| crystal | space group | functional | result |
|---|---|---|---|
| alpha-NaFeO2-type potassium bismuth sulfide | - | r2SCAN meta-GGA | net magnetic moment 0.0 μB/atom |
| NiCo2O2(BO3) | P2/m, No. 10 | r2SCAN meta-GGA | states at Fermi level 0.05 per eV per atom |
| Hf4NiP | P4/mcc, No. 124 | r2SCAN meta-GGA | formation energy -0.7 eV/atom |
| CsWOF5 | I4mm, No. 107 | HSE06+D3 | volume 28 Å³/atom |